Simulation summary

Crystal & Symmetry & Theory & Density of states within about 0.2 eV of the Fermi level [states/eV per atom] \\
\hline
C15 ScAl$_{2}$ & Fd$\bar{3}$m & GGA-PBE & 0.614 \\